First-principles data

1. Pb4 S2 Se1 Te1 (R-3m), neutral S-on-Se antisite (SSe), 32-atom supercell, elemental reference states: PET-OMAD-S (machine-learned potential) formation energy 0.0 eV
2. C2 Cu1 N3 (Cmcm): TPSSh calculated widest gap near the Fermi level 2.983 eV, calculated gap between filled and empty levels 2.983 eV
3. Sc8P2As2BiSb3 (C2/m): PET-OMat-S (machine-learned potential) bulk modulus 75 GPa
4. Dy2Pd2Cd (P4/mbm): PBEsol+SOC magnetic moment 1.9 μB/atom
5. Ni-Mn-Fe compound Ni2MnFe (C2): SevenNet-0 (machine-learned potential) formation energy 0.0 eV/atom
6. Ca2Au6Sb (P-3m1): SevenNet-l3i5 (machine-learned potential) lowest optical phonon at the zone centre (negative if imaginary) 26.74 cm⁻¹
7. Mg-Ag-In compound Mg2Ag3In (Cmmm), (0 1 0) surface plane, 20.8 Å thick layer: HSEsol (remark: doubtful: it includes the strain energy of another functional's geometry) surface energy 0.9 J/m2
8. W-Ru-Zn compound WRu2Zn (Fm-3m), (1 1 0) surface plane, 4.3 Å thick layer: HSE06 density of states within about 0.2 eV of the Fermi level 0.595 states/eV per atom
9. TiPt2Ga (Pmmn), neutral Ga-on-Ti antisite, 32-atom cell: PBEsol density of states within about 0.4 eV of the Fermi level 0.548 states/eV per atom
10. As4 Ga6 P1 Sb1 (Pmm2), Te incorporated on the As sublattice (TeAs) (site 3 of 4), 1 out of 8: PBEsol+D3(BJ) calculated gap between filled and empty levels 0.000 eV
11. silver indium telluride (AgInTe2) (Pna2_1), Cd incorporated on the In sublattice (CdIn), 1 out of 8: PBEsol substitution energy 0.3 eV
12. HfTiN2 (P63/mmc), (11-20) surface, 7.7 Å film: r²SCAN+SOC work function 3.5 eV